Computed values

Task: estimate the r²SCAN result for an O atom (bonded to 1 In, 1 Ga and 1 Zn; to 2 In, 1 Ga and 1 Zn without the defect; 2.62 Å from the defect) at interstitial H (charge -1; as H on metal; nearest metals Zn at 1.8 Å, In at 1.8 Å, In at 2.8 Å, Ga at 2.9 Å and In at 3.0 Å) in amorphous In-Ga-Zn-O (In:Ga:Zn = 4:1:1) (remark: such values missed their lab check; a learned potential made the glass; usually not the lowest form at this charge).
Answer: NQCC C_Q for ¹⁷O -3.30 MHz and electric-field-gradient (EFG) asymmetry η 0.74

Q: What does HSE06 on r²SCAN geometries give for an O atom (neighbours Ga at 1.87 Å (which has 4 O), In at 2.17 Å (5 O), In at 2.21 Å (6 O); 2.96 Å from the defect) at an O vacancy (charge 0; the missing O was bonded to 1 In, 1 Ga and 2 Zn; nearest metals Ga at 1.7 Å, Zn at 1.8 Å, Zn at 1.9 Å, In at 2.6 Å and Ga at 3.3 Å) in amorphous In-Ga-Zn-O (In:Ga:Zn = 3:1:2) (remark: such values missed their lab check; a learned potential made the glass)?
A: The NQCC C_Q for ¹⁷O is 4.04 MHz and the electric-field-gradient (EFG) asymmetry η is 0.40.

Task: estimate the LAK on r²SCAN geometries result for an O atom (bonded to 2 Ga and 1 Zn; 3.86 Å from the defect) at interstitial H (charge +1; as a hydroxyl; nearest metals Ga at 2.4 Å, Ga at 2.6 Å, Ga at 2.6 Å, Ga at 2.8 Å and Ga at 3.4 Å) in amorphous gallium zinc oxide with an atomic Ga:Zn ratio of 5:1 (remark: such values missed their lab check; a learned potential made the glass; includes a lasting rearrangement of the glass).
Answer: NQCC C_Q for ¹⁷O 3.35 MHz

Task: estimate the HSE06 on r²SCAN geometries result for an O atom (bonded to 3 In and 1 Zn; 3.48 Å from the defect) at interstitial H (charge -1; as H on metal; nearest metals Ga at 1.6 Å, Zn at 1.9 Å, Zn at 2.3 Å, In at 3.0 Å and Zn at 3.2 Å) in amorphous In-Ga-Zn-O (In:Ga:Zn = 1:1:2) (remark: such values missed their lab check; a learned potential made the glass; usually not the lowest form at this charge; includes a lasting rearrangement of the glass).
Answer: NQCC C_Q for ¹⁷O -1.60 MHz

Q: What does LAK on r²SCAN geometries give for an O atom (bonded to 1 Ga and 3 Zn at 1.88 to 2.03 Å) in a-InGaZnO$_4$ (cooling rate 270 K/ps) (pristine structure from quench run 6) (remark: such values missed their lab check; a learned potential made the glass)?
A: The NQCC C_Q for ¹⁷O is 1.99 MHz.

Task: estimate the r²SCAN result for an O atom (bonded to 2 In and 1 Zn; 3.89 Å from the defect) at interstitial H (charge +1; as a hydroxyl; nearest metals In at 2.6 Å, Zn at 2.6 Å, In at 2.7 Å, In at 3.1 Å and In at 3.2 Å) in amorphous indium zinc oxide with an atomic In:Zn ratio of 2:1 (remark: such values missed their lab check; a learned potential made the glass; includes a lasting rearrangement of the glass).
Answer: NQCC C_Q for ¹⁷O 5.09 MHz and electric-field-gradient (EFG) asymmetry η 0.63

Q: What does LAK on r²SCAN geometries give for an O atom (bonded to 2 In and 1 Ga at 1.84 to 2.15 Å) in amorphous In-Ga-Zn oxide (In:Ga:Zn = 2:1:1) (defect-free, quenched sample 6) (remark: such values missed their lab check; a learned potential made the glass)?
A: The NQCC C_Q for ¹⁷O is 3.65 MHz.

Task: estimate the LAK on r²SCAN geometries result for an O atom (bonded to 1 Ga and 3 Zn at 1.90 to 2.10 Å) in amorphous In-Ga-Zn-O (In:Ga:Zn = 1:3:6) (pristine structure from quench run 4) (remark: such values missed their lab check; a learned potential made the glass).
Answer: NQCC C_Q for ¹⁷O 2.86 MHz

Task: estimate the LAK on r²SCAN geometries result for an O atom (bonded to 2 In and 2 Zn at 1.93 to 2.16 Å) in amorphous In-Zn oxide (In:Zn = 1:3) (defect-free, quenched sample 2) (remark: such values missed their lab check; a learned potential made the glass).
Answer: NQCC C_Q for ¹⁷O -1.55 MHz

Q: What does r²SCAN give for an O atom (neighbours Zn at 1.91 Å (which has 3 O), Zn at 1.92 Å (4 O), Zn at 2.05 Å (4 O), In at 2.13 Å (6 O); 2.56 Å from the defect) at an O vacancy holding one H (charge +1; as H on metal; the missing O was bonded to 2 In and 2 Zn; nearest metals Zn at 1.9 Å, In at 2.1 Å, In at 2.3 Å, Zn at 2.9 Å and Zn at 3.5 Å) in amorphous indium zinc oxide with an atomic In:Zn ratio of 1:2 (remark: such values missed their lab check; a learned potential made the glass; the sign means little, as η is near 1)?
A: The NQCC C_Q for ¹⁷O is -2.12 MHz and the electric-field-gradient (EFG) asymmetry η is 0.89.

Q: What does HSE06 on r²SCAN geometries give for an O atom (bonded to 1 In and 3 Zn; 2.62 Å from the defect) at an O vacancy (charge 0; the missing O was bonded to 1 In and 3 Zn; nearest metals Zn at 1.6 Å, Zn at 1.7 Å, In at 2.2 Å, Zn at 2.6 Å and Zn at 3.1 Å) in amorphous indium zinc oxide with an atomic In:Zn ratio of 1:5 (remark: such values missed their lab check; a learned potential made the glass)?
A: The NQCC C_Q for ¹⁷O is -2.71 MHz.

Q: What does r²SCAN give for an O atom (bonded to 3 In; 3.37 Å from the defect) at an O vacancy holding one H (charge +1; as H on metal; the missing O was bonded to 4 In; nearest metals In at 2.2 Å, In at 2.2 Å, In at 2.4 Å, In at 2.6 Å and In at 3.6 Å) in amorphous In$_2$O$_3$ (a-In$_2$O$_3$) (remark: such values missed their lab check; a learned potential made the glass; includes a lasting rearrangement of the glass)?
A: The NQCC C_Q for ¹⁷O is 3.17 MHz and the electric-field-gradient (EFG) asymmetry η is 0.65.

Q: What does LAK on r²SCAN geometries give for an O atom (bonded to 1 Ga and 3 Zn; 2.74 Å from the defect) at an O vacancy holding one H (charge +1; as H on metal; the missing O was bonded to 1 In and 3 Zn; nearest metals Zn at 1.7 Å, Zn at 1.9 Å, In at 2.2 Å, Zn at 2.5 Å and Ga at 3.6 Å) in amorphous In-Ga-Zn-O (In:Ga:Zn = 1:1:4) (remark: such values missed their lab check; a learned potential made the glass)?
A: The NQCC C_Q for ¹⁷O is -3.02 MHz.

Q: What does HSE06 on r²SCAN geometries give for an O atom (bonded to 1 Ga and 2 Zn at 1.82 to 1.95 Å) in amorphous In-Ga-Zn-O (In:Ga:Zn = 2:1:2) (pristine structure from quench run 2) (remark: such values missed their lab check; a learned potential made the glass)?
A: The NQCC C_Q for ¹⁷O is 5.04 MHz.

Q: What does LAK on r²SCAN geometries give for an O atom (neighbours In at 2.16 Å (which has 5 O), In at 2.17 Å (6 O), In at 2.28 Å (4 O), In at 2.59 Å (5 O); 3.4 Å from the defect) at an O vacancy (charge 0; the missing O was bonded to 2 In and 2 Ga; nearest metals In at 2.1 Å, In at 2.1 Å, Ga at 2.1 Å, Ga at 2.4 Å and In at 3.5 Å) in amorphous In-Ga-Zn-O (In:Ga:Zn = 3:2:1) (remark: such values missed their lab check; a learned potential made the glass)?
A: The NQCC C_Q for ¹⁷O is 3.55 MHz and the electric-field-gradient (EFG) asymmetry η is 0.32.

Task: estimate the r²SCAN result for an O atom (bonded to 2 In and 1 Ga; 3.79 Å from the defect) at interstitial H (charge -1; as a hydroxyl; nearest metals Ga at 2.4 Å, Ga at 2.4 Å, In at 2.6 Å, In at 2.6 Å and Ga at 3.0 Å) in amorphous In-Ga-Zn-O (In:Ga:Zn = 1:3:2) (remark: such values missed their lab check; a learned potential made the glass; it may ionize in a larger cell; metals trap two of the electrons, and in HSE06 such forms are almost never as stable as charge +1).
Answer: NQCC C_Q for ¹⁷O 4.41 MHz and electric-field-gradient (EFG) asymmetry η 0.88

Q: What does r²SCAN give for an O atom (bonded to 2 In and 1 Ga; 3.29 Å from the defect) at interstitial H (charge -1; as a hydroxyl; nearest metals Ga at 2.5 Å, In at 2.6 Å, In at 2.8 Å, In at 2.9 Å and In at 3.0 Å) in amorphous indium gallium oxide with an atomic In:Ga ratio of 1:1 (remark: such values missed their lab check; a learned potential made the glass; metals trap two of the electrons, and in HSE06 such forms are almost never as stable as charge +1; includes a lasting rearrangement of the glass)?
A: The NQCC C_Q for ¹⁷O is 4.46 MHz and the electric-field-gradient (EFG) asymmetry η is 0.30.

Task: estimate the LAK on r²SCAN geometries result for an O atom (bonded to 3 Ga; 3.52 Å from the defect) at interstitial H (charge +1; as a hydroxyl; nearest metals Ga at 2.5 Å, Ga at 2.6 Å, In at 2.7 Å, Ga at 2.7 Å and In at 2.9 Å) in amorphous indium gallium oxide with an atomic In:Ga ratio of 1:2 (remark: such values missed their lab check; a learned potential made the glass; includes a lasting rearrangement of the glass).
Answer: NQCC C_Q for ¹⁷O 5.47 MHz

Q: What does LAK on r²SCAN geometries give for an O atom (bonded to 4 In at 2.09 to 2.32 Å) in amorphous indium gallium oxide with an atomic In:Ga ratio of 3:1 (pristine structure from quench run 4) (remark: such values missed their lab check; a learned potential made the glass)?
A: The NQCC C_Q for ¹⁷O is 3.16 MHz.

Q: What does r²SCAN with semicore states give for an O atom (bonded to 1 In, 1 Ga and 2 Zn at 1.89 to 2.25 Å) in amorphous In-Ga-Zn-O (In:Ga:Zn = 4:2:3) (pristine structure from quench run 6) (remark: such values missed their lab check; a learned potential made the glass)?
A: The NQCC C_Q for ¹⁷O is 3.83 MHz.

Q: What does HSE06 on r²SCAN geometries give for an O atom (bonded to 4 In; 2.76 Å from the defect) at an O vacancy holding two H (charge +2; as one H on metal and a hydroxyl; the missing O was bonded to 4 In; nearest metals In at 2.1 Å, In at 2.2 Å, In at 2.3 Å, In at 2.3 Å and In at 3.4 Å) in amorphous In-Ga-Zn-O (In:Ga:Zn = 10:1:1) (remark: such values missed their lab check; a learned potential made the glass)?
A: The NQCC C_Q for ¹⁷O is -3.02 MHz.

Task: estimate the LAK on r²SCAN geometries result for an O atom (bonded to 1 In, 2 Ga and 1 Zn at 1.88 to 2.55 Å) in amorphous In-Ga-Zn oxide (In:Ga:Zn = 2:2:1) (defect-free, quenched sample 7) (remark: such values missed their lab check; a learned potential made the glass).
Answer: NQCC C_Q for ¹⁷O 2.70 MHz

Task: estimate the r²SCAN result for an O atom (bonded to 1 In and 2 Ga; to 2 In and 2 Ga without the defect; 2.98 Å from the defect) at an O vacancy (charge +2; the missing O was bonded to 2 In and 2 Ga; nearest metals Ga at 2.0 Å, In at 2.4 Å, In at 3.0 Å, Ga at 3.1 Å and In at 3.3 Å) in amorphous indium gallium oxide with an atomic In:Ga ratio of 1:5 (remark: such values missed their lab check; a learned potential made the glass; includes a lasting rearrangement of the glass).
Answer: NQCC C_Q for ¹⁷O 5.19 MHz and electric-field-gradient (EFG) asymmetry η 0.30

Task: estimate the r²SCAN result for an O atom (bonded to 3 Ga; 3.65 Å from the defect) at interstitial H (charge -1; as a hydroxyl; nearest metals Ga at 2.4 Å, Ga at 2.4 Å, Ga at 2.4 Å, Ga at 2.5 Å and Ga at 2.8 Å) in amorphous In-Ga-Zn-O (In:Ga:Zn = 1:4:1) (remark: such values missed their lab check; a learned potential made the glass; it may ionize in a larger cell; metals trap two of the electrons, and in HSE06 such forms are almost never as stable as charge +1).
Answer: NQCC C_Q for ¹⁷O 3.69 MHz and electric-field-gradient (EFG) asymmetry η 0.43

Task: estimate the r²SCAN result for an O atom (bonded to 3 Ga; 2.43 Å from the defect) at an O vacancy holding one H (charge +1; as H on metal; the missing O was bonded to 4 Ga; nearest metals Ga at 1.8 Å, Ga at 2.1 Å, Ga at 2.2 Å, Ga at 2.3 Å and Ga at 3.4 Å) in amorphous Ga$_2$O$_3$ (a-Ga$_2$O$_3$) (remark: such values missed their lab check; a learned potential made the glass; the sign means little, as η is near 1).
Answer: NQCC C_Q for ¹⁷O -4.86 MHz and electric-field-gradient (EFG) asymmetry η 0.92

Q: What does LAK on r²SCAN geometries give for an O atom (bonded to 2 Ga and 1 Zn; 2.91 Å from the defect) at an O vacancy (charge 0; the missing O was bonded to 2 Ga and 1 Zn; nearest metals Ga at 1.4 Å, Ga at 1.6 Å, Zn at 1.7 Å, Zn at 3.3 Å and Zn at 3.4 Å) in amorphous gallium zinc oxide with an atomic Ga:Zn ratio of 1:5 (remark: such values missed their lab check; a learned potential made the glass)?
A: The NQCC C_Q for ¹⁷O is 5.08 MHz.

Q: What does LAK on r²SCAN geometries give for an O atom (bonded to 2 In and 1 Ga; to 3 In and 1 Ga without the defect; 2.81 Å from the defect) at interstitial H (charge -1; as H on metal; nearest metals In at 2.0 Å, In at 2.0 Å, In at 2.8 Å, In at 2.9 Å and In at 3.0 Å) in amorphous In-Ga-Zn oxide (In:Ga:Zn = 3:1:1) (remark: such values missed their lab check; a learned potential made the glass; usually not the lowest form at this charge; includes a lasting rearrangement of the glass)?
A: The NQCC C_Q for ¹⁷O is -1.55 MHz.

Task: estimate the HSE06 on r²SCAN geometries result for an O atom (neighbours Zn at 1.94 Å (which has 4 O), In at 2.04 Å (5 O), In at 2.05 Å (5 O); 3.08 Å from the defect) at an O vacancy (charge 0; the missing O was bonded to 2 In and 1 Zn; nearest metals Zn at 1.7 Å, In at 1.9 Å, In at 2.1 Å, In at 3.3 Å and Zn at 3.5 Å) in amorphous In-Ga-Zn-O (In:Ga:Zn = 2:1:3) (remark: such values missed their lab check; a learned potential made the glass; it may ionize in a larger cell).
Answer: NQCC C_Q for ¹⁷O 5.54 MHz and electric-field-gradient (EFG) asymmetry η 0.48